{"compound": "hexagonal Ag2SbTe", "space_group": "P-6m2", "method": "HSE06", "volume per atom [Å3/atom]": 24.4}